Computed values

compound & space group & system & method & remark & cell volume per atom [Å³ per atom] \\
\hline
Rh$_{5}$PtAu$_{2}$Zn$_{4}$ & I4/mmm, tetragonal & - & r2SCAN & - & 14.2 \\
ordered CsCl$_{0.25}$Br$_{0.75}$ & Pm$\bar{3}$m, cubic & - & PET-MAD-S 1.6 (machine-learned potential) & - & 47.4 \\
LaCu$_{4}$In & F$\bar{4}$3m, cubic & under biaxial strain of +2% in the (001) plane & r2SCAN & - & 16.9 \\
YAgS2 & Pmm2 & - & PBEsol & - & 20.1 \\
Pb3S2Se & I4/mmm & at 2 GPa & MACE-MPA-0 (machine-learned potential) & - & 27.2 \\
Ta$_{2}$V$_{2}$WFe & P4mm, tetragonal & - & r2SCAN+rVV10 & doubtful & 14.8 \\
Bi$_{12}$SnO$_{20}$ & I23, cubic & uniaxial strain ∥ [111]: -3.6% & r2SCAN & - & 16.2 \\
W$_{2}$RuNi & P4/mmm, tetragonal & - & PET-OMat-S (machine-learned potential) & - & 14.2 \\
TiRu$_{2}$Ge & P4/mmm, tetragonal & - & GAM & - & 13.8 \\
TaNb$_{2}$Rh$_{3}$ & P4/mmm, tetragonal & - & PBEsol & - & 15.4 \\
LiTiIrSn & F$\bar{4}$3m, cubic & - & PET-OMat-S (machine-learned potential) & - & 15.7 \\
Hf$_{4}$CN$_{3}$ & Pm$\bar{3}$m, cubic & - & r2SCAN & - & 11.8 \\
Zr$_{6}$AuAg & Pm$\bar{3}$, cubic & - & r2SCAN & - & 21.1 \\
NbGaN2 & P3m1 & - & rVV10 & - & 13.0 \\
AgGaSeTe & I212121 & - & LDA & - & 26.2 \\
HfTaPt$_{10}$ & C2/m, monoclinic & under biaxial strain of -2% in the (001) plane & HSE06 & - & 15.4 \\
CdZn3Se4 & R3m & +1.2% biaxial strain in the (11-20) plane & PET-OMAD-S (machine-learned potential) & - & 24.1 \\
Al$_{6}$PAs$_{5}$ & P$\bar{4}$m2, tetragonal & under 3 GPa & r2SCAN & - & 21.7 \\
WCo$_{3}$Al$_{2}$ & P4/mmm, tetragonal & under biaxial strain of +1.5% in the (001) plane & MS-PBEl & - & 12.0 \\
RbLiCdO$_{2}$ & C2/m, monoclinic & - & r2SCAN & - & 16.2 \\
Fr$_{2}$RbH$_{3}$ & I4/mmm, tetragonal & under biaxial strain of -2% in the (100) plane & revTPSS & - & 30.9 \\
LaAgSn & P6$_{3}$mc, hexagonal & - & r2SCAN & - & 26.8 \\
Al$_{2}$CN$_{2}$O$_{2}$ & P6$_{3}$/mmc, hexagonal & - & r2SCAN & - & 9.8 \\
LaIrSiP & P4/nmm, tetragonal & - & OFR2 & doubtful: the cell isn't fully relaxed & 19.6 \\